With HSE06 ΔSCF on r2SCAN+rVV10 geometries, we obtain for a C atom (bonded to 3 H and C; one of 3 alike) of intact adsorbed NEt3 on amorphous SiO2 after drying, with 1.4 free OH/nm² and exposed, strained Si centers (at a coverage of 0.69/nm²) (remark: not checked against measurements; one small patch, and a learned potential made the glass; the surface is metastable, as it has a lower form) a core-level C 1s binding-energy shift (relative to C bonded to 3 H and C in gaseous NEt3) of 0.47 eV.

With r2SCAN ΔSCF on r2SCAN+rVV10 geometries, we obtain for a C atom (in C10H24N3W; bonded to 3 H and N; one of 2 alike) of reacted W(NtBu)2(NMe2)2 (split into C10H24N3W (on Ru) and C2H6N (on Ru)) on bare Ru(0001) (coverage 0.63 per nm²) (remark: not checked against measurements; other products may be lower) a core-level C 1s binding-energy shift (relative to C bonded to 3 H and N in gaseous W(NtBu)2(NMe2)2, after adding the adsorbate-free surface's work function) of -0.32 eV, an initial-state part of the C 1s shift (relative to C bonded to 3 H and N in gaseous W(NtBu)2(NMe2)2, after adding the adsorbate-free surface's work function) of 1.57 eV and a final-state (screening) part of the C 1s shift (relative to C bonded to 3 H and N in gaseous W(NtBu)2(NMe2)2, after adding the adsorbate-free surface's work function) of -1.89 eV.

With r2SCAN ΔSCF on r2SCAN+rVV10 geometries, we obtain for a C atom (bonded to 3 H and Al, and to Hf of the surface; one of 2 alike) of intact adsorbed AlMe3 on OH-terminated m-HfO2(-111) (terminal OH: 2.3 nm⁻², bridging OH: 2.3 nm⁻²) (at a coverage of 0.76/nm²) (remark: not checked against measurements) a C 1s core-electron binding energy shift (ΔCEBE) relative to C attached to 3 H and Al in an isolated Al(CH3)3 molecule of -1.32 eV, an initial-state C 1s binding-energy shift vs. C bound to 3 H and Al in gas-phase trimethylaluminum of 0.18 eV and a final-state (screening) part of the C 1s shift (relative to C bonded to 3 H and Al in gaseous AlMe3) of -1.50 eV.